acetone adsorbed on bare Ir(111) (molecular adsorbate, areal density 0.98 nm⁻²) was studied in rev-vdW-DF2, where its shortest O-Ir bond length between adsorbate and surface equals 2.14 angstrom.